Simulation summary

Within HSE06, Te on the Sb site (site 4 of 4) in In3AlSb4 (R3m) (substitution level 1/16) (remark: doubtful: it includes the strain energy of another functional's geometry) is found to have a substitutional energy of 0.37 eV.

Within r²SCAN, Sc on the Ti site (next to 2 Au, 6 Ga and 4 Ti) in Ti6AuGa5 (Immm) (substitution level 1/18) is found to have a substitutional energy of 0.02 eV.

Within HSE06, La substituting for Zr (4-fold site) in Zr3GeO8 (I-42m) (1 in 6) (remark: doubtful: it includes the strain energy of another functional's geometry) is found to have a substitutional energy of 3.91 eV.

Within r²SCAN+D3(BJ), Sb on the Te site (site 1 of 2) in Pt4S3Se3Te2 (P1) (substitution level 1/4) is found to have a substitutional energy of 0.21 eV.

Within HSE06, Br on the Te site in Ba2AuTe2F2 (P-4m2) (substitution level 1/8) (remark: doubtful: it includes the strain energy of another functional's geometry) is found to have a substitutional energy of -1.95 eV.

Within PBEsol, Sn on the Ta site in TaNb2Ge6 (C222) (substitution level 1/4) is found to have a substitutional energy of 3.73 eV.

Within PBEsol, Pb on the Ag site (next to 3 Te) in Rb2Ag2SeTe (P-6m2) (substitution level 1/8) is found to have a substitutional energy of 1.23 eV.

Within HSE06, Zn substituting for Sn (site 1 of 2) in Au4Hf2ZrSn4 (Fmm2) (1 in 12) (remark: doubtful: it includes the strain energy of another functional's geometry) is found to have a substitutional energy of 1.69 eV.

Sn on the Bi site in Y4GeBiSe2 (P2/m) (substitution level 1/4) was studied in r²SCAN, where its substitutional energy equals 0.38 eV.

Ru on the Fe site in MnFe2Ni2 (R-3m) (substitution level 1/14) was studied in r²SCAN+rVV10 (remark: doubtful: it includes the strain energy of another functional's geometry), where its substitutional energy equals 0.44 eV.

Within optB88-vdW, Sn substituting for Tl (6-fold site) in Nb2Tl5S4Cl9 (Immm) (1 in 10) is found to have a substitutional energy of 1.48 eV.

Pb substituting for Al (next to 4 As) in GaAl3PAs3 (Amm2) (1 in 18) was studied in PBEsol (remark: doubtful: it relaxed to a cell whose proportions differ from the given one's by over 8%), where its substitutional energy equals 2.17 eV.

Within r²SCAN, S on the Se site in Hf6PtSe2 (P31m) (substitution level 1/12) is found to have a substitutional energy of -0.27 eV.

Within OFR2, Mo on the Ti site in SrTiIr (P4/nmm) (substitution level 1/8) (remark: doubtful: it includes the strain energy of another functional's geometry) is found to have a substitutional energy of 1.44 eV.

I on the Se site (site 3 of 4) in Cd2ZnSSe2 (Pm) (substitution level 1/8) was studied in PBEsol, where its substitutional energy equals 1.06 eV.

Within PET-OMat-S (machine-learned potential), Na on the Li site (site 1 of 2) in wurtz-kesterite Li2ZnSnSe4 (substitution level 1/8) is found to have a substitutional energy of 0.35 eV.

Li on the Mg site in Mg2Rh (I4/mcm) (substitution level 1/16) was studied in r²SCAN+SOC, where its substitutional energy equals 0.70 eV.

Within optPBE-vdW, Sc on the Ti site in HfTiMoSi6 (P2) (substitution level 1/4) (remark: doubtful: it includes the strain energy of another functional's geometry) is found to have a substitutional energy of 0.48 eV.

Within r²SCAN+SOC, Y on the La site in LaCo2BP (I4mm) (substitution level 1/5) is found to have a substitutional energy of 0.08 eV.

Pb on the Al site in CNAS (Ca3Al3Si2NbO14) (substitution level 1/6) was studied in WC (remark: doubtful: it includes the strain energy of another functional's geometry), where its substitutional energy equals 6.80 eV.

Within vdW-DF2, Ag on the Pb site in PbRu2ZrO6 (R3) (substitution level 1/4) (remark: doubtful: it includes the strain energy of another functional's geometry) is found to have a substitutional energy of 1.28 eV.

In on the Zn site (site 2 of 4) in Hg3Zn4Te7 (P1) (substitution level 1/8) was studied in r²SCAN+D3(BJ)-ATM (remark: doubtful), where its substitutional energy equals 0.92 eV.

O on the N site (next to 1 C) in manganese(II) dicyanamide (P4_2/mnm) (substitution level 1/24) was studied in mBEEF (remark: not the ground state; doubtful: it includes the strain energy of another functional's geometry), where its substitutional energy equals -1.17 eV.

Within PBEsol, Ge on the Al site (next to 6 Al, 4 Co, 3 Ir and 1 Ni) in IrCo2NiAl4 (R-3m) (substitution level 1/16) is found to have a substitutional energy of 1.11 eV.

Within PET-OMAD-S+D3(BJ) (machine-learned potential), N on the P site (site 3 of 3) in In3Al2P3Sb2 (Cm) (substitution level 1/9) is found to have a substitutional energy of 0.00 eV.

Pb substituting for Sb in Zr5Al2Sb (Fmmm) (1 in 4) was studied in PBEsol, where its substitutional energy equals 1.41 eV.

Zr substituting for Zn in wurtzite ZnSe (P63mc) (1 in 24) was studied in PBEsol (remark: doubtful: it includes the strain energy of another functional's geometry), where its substitutional energy equals 1.16 eV.

Ta on the Zr site (14-fold site) in Zr3AlN (Cmcm) (substitution level 1/18) was studied in HSE06, where its substitutional energy equals 0.77 eV.

Within optB88-vdW, Al on the Hg site in CdHgZn2Te4 (Cm) (substitution level 1/4) (remark: doubtful: it includes the strain energy of another functional's geometry) is found to have a substitutional energy of -0.28 eV.

P on the N site in ScZr4N4 (I4/m) (substitution level 1/16) was studied in r²SCAN, where its substitutional energy equals 2.60 eV.

Within PBEsol, Sc on the Hf site in HfRh3B (Pm-3m) (substitution level 1/7) is found to have a substitutional energy of -0.17 eV.

Within r²SCAN+D3(BJ), As substituting for Sb in LaSn2Sb (P4/mmm) (1 in 8) is found to have a substitutional energy of -0.07 eV.